Calculated properties

## Ti2W2C3 (R-3m)
r²SCAN results
density: 10.71 g/cm³
energy above competing phases: 15 meV/atom
cohesive energy: 7.50 eV/atom
states at Fermi level: 0.37 per eV per atom

## BaSr5Zr6B12O36 (#5)
r²SCAN results
density: 4.06 g/cm³
energy above competing phases: 6 meV/atom
cohesive energy: 6.84 eV/atom

## AlFe4GeSi3 (#99)
r²SCAN results
density: 6.59 g/cm³
energy above competing phases: 62 meV/atom
cohesive energy: 4.66 eV/atom
states at Fermi level: 0.19 per eV per atom

## Zr2CuO5 (#2)
r²SCAN results
density: 5.97 g/cm³
energy above competing phases: 41 meV/atom
cohesive energy: 6.64 eV/atom

## Al2Au5SrAs (#160)
GGA-PBEsol results
density: 11.02 g/cm³
states at Fermi level: 0.28 per eV per atom

## Zn2RuRe2P3 (#6)
r2SCAN+rVV10 results
density: 9.98 g/cm³
energy above competing phases: 216 meV/atom
cohesive energy: 4.77 eV/atom
states at Fermi level: 0.51 per eV per atom

## VHfCuO5 (#164)
r²SCAN results
density: 4.60 g/cm³
energy above competing phases: 230 meV/atom
cohesive energy: 6.04 eV/atom

## CuFeRh2O5 (P63/mmc)
r2SCAN+U results
density: 6.63 g/cm³
energy above competing phases: 19 meV/atom

## MoVC (#31)
r²SCAN results
density: 7.61 g/cm³
energy above competing phases: 38 meV/atom
cohesive energy: 6.36 eV/atom
states at Fermi level: 0.53 per eV per atom

## Fe3Sr5F19 (#9)
r2SCAN+U results
density: 4.29 g/cm³
energy above competing phases: 10 meV/atom

## IrSiO4 (#1)
r²SCAN results
density: 6.74 g/cm³
energy above competing phases: 135 meV/atom
cohesive energy: 5.71 eV/atom
states at Fermi level: 0.22 per eV per atom

## SnYLaSe5 (#55), no spin
r2SCAN+rVV10 results
density: 6.22 g/cm³
cohesive energy: 4.78 eV/atom
states at Fermi level: 0.049 per eV per atom

## Mn12Nb12Ge3Si5B4 (#174)
r²SCAN results
density: 7.34 g/cm³
energy above competing phases: 51 meV/atom
cohesive energy: 5.38 eV/atom
states at Fermi level: 0.57 per eV per atom

## Sc2HPO (#156)
r2SCAN+D4 results
density: 3.45 g/cm³
energy above competing phases: 87 meV/atom

## AgZn3ScSe5 (P3m1)
r2SCAN+rVV10 results
density: 5.40 g/cm³
energy above competing phases: 22 meV/atom
cohesive energy: 3.58 eV/atom

## BaLaO2 (P63/mmc)
r²SCAN results
density: 6.54 g/cm³
energy above competing phases: 95 meV/atom
cohesive energy: 5.82 eV/atom
states at Fermi level: 0.18 per eV per atom

## Ti2CaTe5 (#2)
r²SCAN results
density: 5.12 g/cm³
energy above competing phases: 115 meV/atom
cohesive energy: 3.84 eV/atom

## NbMnSi (Pnma)
r²SCAN results
density: 6.90 g/cm³
cohesive energy: 5.39 eV/atom
states at Fermi level: 0.296 per eV per atom

## Mn2MgCa2P2O2 (#139)
r²SCAN results
density: 3.71 g/cm³
energy above competing phases: 41 meV/atom
cohesive energy: 4.65 eV/atom

## LiCo2Rh (Pm)
r²SCAN results
density: 7.94 g/cm³
energy above competing phases: 32 meV/atom
cohesive energy: 4.17 eV/atom
states at Fermi level: 0.66 per eV per atom

## BiBaS2F (#129)
r2SCAN+rVV10 results
density: 5.83 g/cm³
energy above competing phases: 26 meV/atom
cohesive energy: 4.36 eV/atom

## Ni4HfAs4 (#12)
r2SCAN+rVV10 results
density: 9.11 g/cm³
energy above competing phases: 75 meV/atom
cohesive energy: 4.74 eV/atom
states at Fermi level: 0.45 per eV per atom

## CuLuGe (#186), no spin
r2SCAN+rVV10 results
density: 9.89 g/cm³
cohesive energy: 4.99 eV/atom
states at Fermi level: 0.116 per eV per atom

## ZrSc2Y2P3 (#40)
r2SCAN+rVV10 results
density: 4.79 g/cm³
energy above competing phases: 88 meV/atom
cohesive energy: 5.53 eV/atom
states at Fermi level: 0.49 per eV per atom